## Cd1 Mg1 Te2 (space group R3m, #160), +1.5% biaxial (0001) strain at constant perpendicular cell length
GGA-PBE results
reciprocal of the direction-averaged inverse hole effective mass: 0.256 m_0

## LaAs3O8 (space group Cm)
GGA-PBEsol results
remark: doubtful
reciprocal of the direction-averaged inverse hole effective mass: 3.491 m_0

## Al3 N8 Sc3 Y2 (space group Cm, #8)
GGA-PBE results
reciprocal of the direction-averaged inverse hole effective mass: 2.492 m_0

## Hf1 N1 Nb1 O3 (space group P21, #4)
GGA-PBEsol results
remark: doubtful
reciprocal of the direction-averaged inverse hole effective mass: 1.642 m_0

## rutile SnO2 (space group P42/mnm), at 8 GPa
GGA-PBEsol results
reciprocal of the direction-averaged inverse hole effective mass: 1.327 m_0

## O6 Pb2 Sn1 Ti1 (space group Amm2, #38)
GGA-PBEsol results
remark: doubtful
reciprocal of the direction-averaged inverse hole effective mass: 0.616 m_0

## 3C-aluminum nitride
GGA-PBE results
remark: doubtful
reciprocal of the direction-averaged inverse hole effective mass: 0.662 m_0

## Al1 Bi1 O3 (space group R3m, #160), P = 5 GPa
GGA-PBE results
reciprocal of the direction-averaged inverse hole effective mass: 1.422 m_0

## hexagonal lanthanum(III) oxide (space group P-3m1, #164), -1.5% biaxial strain parallel to (0001)
GGA-PBEsol results
remark: doubtful
reciprocal of the direction-averaged inverse hole effective mass: 1.319 m_0

## ZrTi3O8 (space group Cm), +3% biaxial strain in the (010) plane, other dimensions held
GGA-PBEsol results
reciprocal of the direction-averaged inverse hole effective mass: 2.278 m_0
energy difference ΔE with respect to the unstrained lattice: 23.29 meV per atom
mean biaxial stress (tension positive): 9.433 GPa

## ZrPt2SnS8 (space group P2)
rev-vdW-DF2 results
reciprocal of the direction-averaged inverse hole effective mass: 1.026 m_0

## HfGeO4 (hafnium germanate) (space group P-4m2, #115)
SCAN results
remark: doubtful
reciprocal of the direction-averaged inverse hole effective mass: 1.605 m_0

## Cd1 Cu2 Se4 Si1 (space group I-4, #82), +2.4% biaxial (001) strain at constant perpendicular cell length
RPBE results
reciprocal of the direction-averaged inverse hole effective mass: 0.266 m_0

## In5 N8 Y3 (space group Cmm2, #35), +2.4% biaxial strain parallel to (001)
GGA-PBE results
remark: doubtful
reciprocal of the direction-averaged inverse hole effective mass: 0.536 m_0

## Li2CdSiSe4 (space group I-4), +1.2% biaxial strain in the (001) plane
GGA-PBEsol results
reciprocal of the direction-averaged inverse hole effective mass: 0.838 m_0
energy difference ΔE with respect to the unstrained lattice: 0.613 meV per atom
mean biaxial stress (tension positive): 0.361 GPa

## Cu1 Nb1 O3 (space group R-3c, #167), under uniaxial strain of -3.6% in the [1-100] direction, other dimensions fixed
LDA results
remark: doubtful
reciprocal of the direction-averaged inverse hole effective mass: 1.748 m_0

## Ga5AlN6 (space group P3m1)
PBEsol+D3(BJ) results
reciprocal of the direction-averaged inverse hole effective mass: 0.514 m_0

## Ge1 Hf1 O6 Si1 (space group P2, #3)
GGA-PBE results
remark: doubtful
reciprocal of the direction-averaged inverse hole effective mass: 2.644 m_0

## S1 Se2 Zn3 (space group P3m1, #156), uniaxial [1-100] strain of +1%
LDA results
reciprocal of the direction-averaged inverse hole effective mass: 0.245 m_0
energy difference ΔE with respect to the unstrained lattice: 0.587 meV per atom
uniaxial stress σ (positive in tension): 0.910 GPa

## Mg1 Pb4 Se3 Te2 (space group Cm, #8), strained +0.75% in shear between [100] and [010]
LDA results
reciprocal of the direction-averaged inverse hole effective mass: 0.197 m_0

## F3 I1 Sn2 (space group Cmcm, #63), uniaxial [100] strain of +1%
r2SCAN+D3(BJ) results
reciprocal of the direction-averaged inverse hole effective mass: 0.588 m_0

## Al2 La1 Lu1 O6 (space group R32, #155)
PBE+D3(BJ) results
reciprocal of the direction-averaged inverse hole effective mass: 0.949 m_0

## CsAu (cesium auride) (space group Pm-3m, #221)
r²SCAN results
reciprocal of the direction-averaged inverse hole effective mass: 0.140 m_0

## GeSi3O8 (space group C2/m), +2% uniaxial strain along [001], other dimensions held
LDA results
reciprocal of the direction-averaged inverse hole effective mass: 1.265 m_0
energy difference ΔE with respect to the unstrained lattice: 3.760 meV per atom
uniaxial stress σ (positive in tension): 8.014 GPa